Ti$_2$SiGe in #47, under biaxial strain of +1% in the (001) plane, other dimensions fixed by DFT-PBE → mean nearest-neighbour (NN) spacing 2.659 Å, d$_{min}$(Ge–first shell) 2.659 Å, distance from Ge to its farthest first-shell neighbor 2.938 Å
NiAuAl in I-4m2, on the lattice of NiCuAl by DFT-PBE → mean nearest-neighbour (NN) spacing 2.413 Å, average nearest-neighbor distance at the 8-coordinate Au site 2.413 Å
Fe3CoPt3Ni5 in Pmmm, +2.25% shear strain between [001] and [100] by DFT-PBEsol → mean nearest-neighbour (NN) spacing 2.490 Å, d$_{min}$(Pt–first shell) 2.534 Å, distance from Pt to its farthest first-shell neighbor 2.698 Å
Pd3Bi2S2 in R-3m, +2.4% shear strain between [0001] and [1-100] by DFT-PBEsol → mean nearest-neighbour (NN) spacing 2.481 Å, d$_{min}$(Bi–first shell) 2.801 Å, distance from Bi to its farthest first-shell neighbor 3.026 Å
Al2RuFeO6 in R3, +2.25% biaxial strain in the (0001) plane, other dimensions held by DFT-PBEsol (remark: doubtful) → mean nearest-neighbour (NN) spacing 1.922 Å, d$_{min}$(O–first shell) 1.882 Å, distance from O to its farthest first-shell neighbor 2.135 Å
Ba$_7$CaPb$_8$O$_{24}$ in #221, constrained to the Ba$_7$CaZr$_8$O$_{24}$ lattice by DFT-PBE → mean nearest-neighbour (NN) spacing 2.281 Å, average nearest-neighbor distance at the 6-coordinate Pb site 2.110 Å
YScO$_3$ in #10, under biaxial strain of +1% in the (001) plane, other dimensions fixed by DFT-PBE → mean nearest-neighbour (NN) spacing 2.158 Å, d$_{min}$(O–first shell) 2.038 Å, distance from O to its farthest first-shell neighbor 2.907 Å
Li2Pd3SeO8 in R-3m, on the lattice of Li2Pd3TeO8 by DFT-PBE → mean nearest-neighbour (NN) spacing 1.943 Å, average nearest-neighbor distance at the 6-coordinate Se site 1.855 Å
TaNb$_3$Co$_8$ in #160, under biaxial strain of +2% in the (0001) plane, other dimensions fixed by DFT-PBE → mean nearest-neighbour (NN) spacing 2.519 Å, d$_{min}$(Ta–first shell) 2.805 Å, distance from Ta to its farthest first-shell neighbor 2.983 Å
InAlN$_2$ in #156, constrained to the GaAlN$_2$ lattice by DFT-PBEsol → mean nearest-neighbour (NN) spacing 1.851 Å, average nearest-neighbor distance at the 4-coordinate In site 2.008 Å
IrCo$_4$Al$_7$ in #47, under biaxial strain of +1% in the (001) plane, other dimensions fixed by DFT-PBE → mean nearest-neighbour (NN) spacing 2.439 Å, d$_{min}$(Co–first shell) 2.406 Å, distance from Co to its farthest first-shell neighbor 2.767 Å
Pd$_3$NiGe$_2$Si$_2$ in #6, +1.5% strain along the [100] axis, no transverse cell relaxation by DFT-PBE → mean nearest-neighbour (NN) spacing 2.435 Å, d$_{min}$(Ni–first shell) 2.409 Å, distance from Ni to its farthest first-shell neighbor 2.509 Å
Hf$_2$Zr$_5$N$_7$ in #12, under biaxial strain of +2.4% in the (010) plane, other dimensions fixed by DFT-PBEsol → mean nearest-neighbour (NN) spacing 2.279 Å, d$_{min}$(N–first shell) 2.252 Å, distance from N to its farthest first-shell neighbor 2.365 Å
HfW$_3$S$_4$O$_4$ in #65, constrained to the HfTi$_3$S$_4$O$_4$ lattice by DFT-PBE → mean nearest-neighbour (NN) spacing 2.150 Å, mean distance between the W site and its first-shell neighbors 2.026 Å
TaN in #187, constrained to the VN lattice by DFT-PBEsol → mean nearest-neighbour (NN) spacing 2.048 Å, average nearest-neighbor distance at the 6-coordinate Ta site 2.048 Å
AgCuCoSn in #216, constrained to the AgCuAuSn lattice by DFT-PBEsol → mean nearest-neighbour (NN) spacing 2.807 Å, average nearest-neighbor distance at the 8-coordinate Co site 2.807 Å
CoWP in #62, under biaxial strain of +2.4% in the (001) plane, other dimensions fixed by DFT-PBE → mean nearest-neighbour (NN) spacing 2.277 Å, d$_{min}$(Co–first shell) 2.222 Å, distance from Co to its farthest first-shell neighbor 2.380 Å
CdHgSTe in R3m, +3% biaxial strain in the (0001) plane, other dimensions held by DFT-PBE → mean nearest-neighbour (NN) spacing 2.690 Å, d$_{min}$(S–first shell) 2.568 Å, distance from S to its farthest first-shell neighbor 2.763 Å
V$_2$O$_3$ in #166, under biaxial strain of +1.6% in the (0001) plane, other dimensions fixed by DFT-PBEsol → mean nearest-neighbour (NN) spacing 1.788 Å, d$_{min}$(V–first shell) 1.788 Å, distance from V to its farthest first-shell neighbor 1.788 Å
In$_4$Te in #114 by DFT-PBEsol (remark: doubtful) → mean nearest-neighbour (NN) spacing 3.010 Å, c-axis lattice parameter 6.149 Å
HfZrSn2Te8, sheet, -0.75% biaxial strain in its plane by DFT-r2SCAN → mean nearest-neighbour (NN) spacing 2.897 Å, distance between the outermost atomic planes 3.643 Å, d$_{min}$(Hf–first shell) 2.850 Å, distance from Hf to its farthest first-shell neighbor 2.937 Å
CoPtGeSi in #4, +2.4% strain along the [100] axis, no transverse cell relaxation by DFT-PBE → mean nearest-neighbour (NN) spacing 2.403 Å, d$_{min}$(Pt–first shell) 2.387 Å, distance from Pt to its farthest first-shell neighbor 2.983 Å
SrF$_2$ in #62, strained +2.4% in shear between [001] and [010] by DFT-PBE → mean nearest-neighbour (NN) spacing 2.489 Å, d$_{min}$(F–first shell) 2.470 Å, distance from F to its farthest first-shell neighbor 2.641 Å
Pb$_2$ZrTiO$_6$ in #107, +2% strain along the [100] axis, no transverse cell relaxation by DFT-PBE → mean nearest-neighbour (NN) spacing 2.056 Å, d$_{min}$(Ti–first shell) 1.790 Å, distance from Ti to its farthest first-shell neighbor 2.008 Å